{"compound": "Cd3S3TeZn", "space_group": "#8", "method": "PBEsol", "formation enthalpy [eV/atom]": -0.56}
{"compound": "S2Sb", "system": "Bi(S) (next to 1 Sb) in a sheet, 1/20 substitution", "method": "LDA", "total magnetization of the cell [μB]": 0.982, "largest single-site spin moment (m_max) [μB]": 0.131}
{"compound": "In2Ti5", "space_group": "#12", "method": "r2SCAN", "mean density of states in a window of roughly ±0.4 eV centred on EF [states/eV per atom]": 1.027}
{"compound": "LaRu2Si2Sr", "space_group": "#99", "system": "neutral Ru(La), calculated in a cell of 24 atoms", "method": "r2SCAN", "mean outward relaxation of the nearest neighbours around the defect [angstrom]": -0.038, "largest host-atom relaxation distance [angstrom]": 0.283}
{"compound": "CoGe2La", "space_group": "#63", "system": "(001) face, film thickness 8.4 Å", "method": "LDA", "remark": "doubtful: it includes the strain energy of another functional's geometry", "E_surf [J/m2]": 1.42}
{"compound": "delta-Pd2Al3", "space_group": "P-3m1", "system": "W substituting for Al (6-fold site), 3.7% W", "method": "HISS", "mean density of states in a window of roughly ±0.4 eV centred on EF [states/eV per atom]": 0.211}
{"compound": "N8NbTa3Zn2", "space_group": "#166", "method": "MACE-MPA-0 (machine-learned potential)", "average volume per atom [A^3/atom]": 12.0}
{"compound": "P4Re3", "space_group": "#2", "system": "neutral v(P) (next to 5 Re), 35-atom supercell, Re-rich conditions", "method": "PET-OMat-S (machine-learned potential)", "formation energy [eV]": 2.23}
{"compound": "CuOY3", "space_group": "#63", "system": "(100) face, film thickness 7.1 Å", "method": "PBEsol", "mean density of states in a window of roughly ±0.4 eV centred on EF [states/eV per atom]": 0.899}
{"compound": "Au4Ca3Sc", "space_group": "#123", "system": "Zn(Au) (14-fold site), 1/16 substitution", "method": "SG4", "remark": "doubtful: it includes the strain energy of another functional's geometry", "substitution energy E_sub [eV]": 1.05}
{"compound": "PtRuTa2", "space_group": "#139", "system": "Mo(Ru), 1/8 substitution", "method": "HSE06", "substitution energy E_sub [eV]": 1.32}
{"compound": "CuInSn", "space_group": "P42/mmc", "system": "(101) surface, 14.6 Å film", "method": "HSE12", "calculated band gap [eV]": 0.00}